DFT results

C substituting for N (next to 3 Al and 1 In) in In2GaAl3N6 (Cm) (1 in 18) was studied in HSE06@PBE (remark: doubtful), where its computed energy separation between the highest filled and lowest empty states equals 0.998 eV.
Neutral copper in an interstitial position in ZnLi6Cl8 (Fm-3m, No. 225) (30 atoms per supercell) was studied in PBE (remark: doubtful), where its computed largest gap near E_F equals 0.506 eV.
Within PBEsol, GaNi2As (Pmn2_1, No. 31) is found to have a DOS within ~0.2 eV of E_F of 0.391 states/eV per atom.
O substituting for N in ScN (R-3m) (under +2% of biaxial strain in the (111) plane, 12.5% O) was studied in PBE, where its unit-cell parameter a equals 3.259 Å, its unit cell dimension c equals 7.716 Å, its mean dopant–neighbour distance over the 6 closest atoms equals 2.310 Å and its change in average atomic volume equals -0.315 %.
Within PBEsol, the (101) surface of L10 FePt (P4/mmm) (10.9 Å film) is found to have a net magnetization of 1.6 μ_B/atom.
Within SevenNet-0 (machine-learned potential), the Sn2AuCu2Ag(100) surface (I4mm, No. 107) (film 8.4 angstroms in thickness) is found to have a surface energy σ of 0.6 J m-2.
Within PW91, hcp Pt (P6_3/mmc, No. 194) is found to have a DOS within ~0.2 eV of E_F of 1.937 states/eV per atom and an average electron speed at the Fermi level of 3.668 10⁵ m/s.
Al substituting for Si in GeSi2O6 (C2) (25% Al) was studied in HSE06, where its computed largest gap near E_F equals 5.144 eV, its computed energy separation between the highest filled and lowest empty states equals 0.000 eV, its M_tot per cell equals 1 Bohr magnetons and its largest local magnetic moment (spin contribution) equals 0.248 Bohr magnetons.
Within SevenNet-l3i5 (machine-learned potential), the Ni(111) surface (film 14.0 angstroms in thickness) is found to have a surface energy σ of 1.9 J m-2. As measured, Ni (Fm-3m) has a mean surface energy of 1.9 J/m² (solid-vapour, near melting point).
Within MACE-MPA-0 (machine-learned potential), Nb2TaC3 (Immm, No. 71) (remark: without LO-TO splitting) is found to have a highest Γ-point phonon frequency of 627 cm^-1.
CoFe (Pm-3m, No. 221) was studied in revPBE (remark: doubtful), where its DOS within ~0.4 eV of E_F equals 0.761 states/eV per atom and its degree of spin polarisation around E_F equals -60.61 %.
Within r2SCAN, the TaGeSi(0001) surface (P3_212, No. 153) (film 11.2 angstroms in thickness) (remark: doubtful) is found to have a DOS within ~0.2 eV of E_F of 0.614 states/eV per atom.
ordered AlP0.75As0.25 (R3m, No. 160) was studied in PET-MAD-S 1.6 (machine-learned potential), where its bulk modulus B_0 equals 77 GPa.
γ-Y2Si2O7 was studied in PBE, where its computed band-gap energy equals 5.1 eV.
An isolated sheet of SnO (Pmn2_1, No. 31) (2L) was studied in r2SCAN+D3(BJ), where its cleaving energy equals 0.3 J m-2.
the ordered Hf0.5Ti0.5O2(100) surface (C2/m, No. 12) (film 6.1 angstroms in thickness) was studied in B3LYP, where its computed lowest direct bandgap equals 3.755 eV.
Within PW91, a gallium-for-germanium substitution (site 2 of 3) in ordered Sn0.5Ge1.5SiN4 (Pm, No. 6) (site fraction 1/6) (remark: doubtful: the moment doesn't fit the electron count, so bands are partly filled on this k-mesh) is found to have a M_tot per cell of 0.622 Bohr magnetons and a largest local magnetic moment (spin contribution) of 0.199 Bohr magnetons.
Na2Rb3CsO6 (Pmm2, No. 25) was studied in PBE+D3 (remark: doubtful: the cell and its end members may not have kept one structure), where its energy relative to the composition-weighted average of CsRbO2 and RbNaO2 in their Pmmn forms equals 36.48 meV per atom.
Within PBE+D3, the (11-20) surface of CaCd2As2 (P-3m1) (8.9 Å film) is found to have an E_vac − E_CBM of 3.9 eV.
Within PBEsol, the ordered Ta0.25Nb0.75S2(100) surface (Cmmm, No. 65) (film 8.5 angstroms in thickness) is found to have a surface energy σ of 0.5 J m-2.
Within PET-OMat-S (machine-learned potential), a lead-for-indium substitution in ordered InGa0.5Al0.5O3 (P-6m2, No. 187) (site fraction 1/6) is found to have an energy of substitution of 2.4 eV.
A neutral Ge vacancy (next to 3 Ge and 1 Sn) in SnGe3 (P63mc) (32-atom cell) was studied in PBE, where its DOS within ~0.4 eV of E_F equals 0.160 states/eV per atom.
A (111) film of Fe3Pt (about 9 Å thick, with Cu for the outermost Fe) was studied in PW91, where its largest local magnetic moment (spin contribution) equals 2.851 Bohr magnetons.
A (0001) film of Fe3Co2 (about 8 Å thick ({111} on the underlying cubic axes), with Ni for the outermost Co) was studied in PBEsol, where its DOS within ~0.2 eV of E_F equals 0.887 states/eV per atom, its degree of spin polarisation around E_F equals -69.29 % and its largest local magnetic moment (spin contribution) equals 2.753 Bohr magnetons.
Within mBJ, a nitrogen-for-oxygen substitution (site 3 of 3) in HfO2 (P2_12_12, No. 18) (12.5% N doping) (remark: doubtful) is found to have a computed largest gap near E_F of 3.557 eV. Experimentally, HfO2 (phase not stated) has a band gap of 5.6 eV (approximate, gate dielectric).
The (11-20) surface of PdNiSi4 (R-3m) (3.9 Å film) was studied in PBE, where its vacuum work function equals 4.4 eV.
the PtTiSiGe(100) surface (Pmn2_1, No. 31) (film 7.3 angstroms in thickness) was studied in PBE, where its surface energy σ equals 1.5 J m-2.
Within PET-MAD-S 1.6+D3(BJ) (machine-learned potential), ordered ZrBr1.5Cl2.5 (P1, No. 1) is found to have a volume per atom of 29 Å^3/atom.
Within r2SCAN+D4, the ordered Mg0.5Zn0.5O(110) surface (P4/mmm, No. 123) (film 8.5 angstroms in thickness) is found to have an IP of 4.6 eV.
ordered AlSb0.2P0.2As0.6 (Cm, No. 8) was studied in PET-MAD-S 1.6 (machine-learned potential), where its isotropic aggregate V_P equals 5.689 km/s, its polycrystalline transverse sound velocity equals 3.269 km/s and its elastic Debye temperature θ_D equals 376.8 K.
Within LDA, ZrN (I4/mmm, No. 139) is found to have a DOS within ~0.4 eV of E_F of 0.328 states/eV per atom.
Within AM05, the ordered Cd0.4Zn0.6S(11-20) surface (R3m, No. 160) (film 7.8 angstroms in thickness) is found to have an E_vac − E_CBM of 3.8 eV.